When rutile WO2 ((001) plane strained biaxially by +1.2%) is calculated with PBEsol, the strain normal to the (001) plane is -0.674 %.
When chalcopyrite AgInSe2 ((001) plane strained biaxially by -1%) is calculated with PBEsol, the strain normal to the (001) plane is 1.488 %.
When HfNi2Si2 [I4/mmm] (-1.6% biaxial strain in the (001) plane) is calculated with PBE, the strain normal to the (001) plane is 1.692 %.
We ran PBEsol on tetragonal BaMn2As2 [I4/mmm, No. 139] ((001) plane strained biaxially by +0.5%) and found that its strain normal to the (001) plane is -0.477 %.
When BaYAgCuO5 [P4mm] (+0.5% biaxial strain in the (001) plane) is calculated with PBE, the strain normal to the (001) plane is -0.595 %.
We ran PBEsol on HfZrNbN3 [I4mm] (+1.6% biaxial strain in the (001) plane) and found that its strain normal to the (001) plane is -0.602 %.
We ran r2SCAN+rVV10 on tetragonal SnSiTe [P4/nmm, No. 129] ((001) plane strained biaxially by +0.8%) and found that its strain normal to the (001) plane is -0.684 %.
When Ta5Nb2Ru7 [P4/mmm] (+1.5% biaxial strain in the (001) plane) is calculated with PBEsol, the strain normal to the (001) plane is -1.724 %.